Simulation summary

GGA-PBEsol gives RuIr3 [R-3m] a mean atomic volume of 13.9 Å³/atom.